wurtzite AlN [P63mc], Li on Al's site next to a vacancy of N, charge +2, spin 1/2, about Cs symmetry, nucleus: Al with 4 N at 1.86 to 1.90 Å, 1.9 Å from the atom with the most spin, mean of 2 alike by HSE06 -> e²qQ/h of ²⁷Al 5.31 MHz, quadrupolar asymmetry parameter η_Q 0.52, Voronoi spin population of the atom -0.004 electrons, integrated s spin density inside the atomic PAW sphere -0.003 electrons, spin-up minus spin-down p occupation in the atom's PAW sphere -0.005 electrons, d contribution to the site's PAW-sphere spin magnetisation 0.003 electrons